First-principles data

gas-phase release of a singly charged bromine cation from MoCl4Br⁺ to form MoCl4; ωB97M-V//ωB97X-D3(BJ) (remark: not checked against measurements; far from the other functionals); energy of dissociation at 0 K 3.34 eV
MoCp(CO)2(NO) adsorbed on Mo(110) precovered with 11.4 H per nm², slab cell with a surface area of 1.75 nm²; RPBE//rev-vdW-DF2 (remark: the same calculation in rev-vdW-DF2 missed its lab check on clean surfaces; an adsorbed state may be short-lived); energy of adsorption (negative = exothermic) -2.59 eV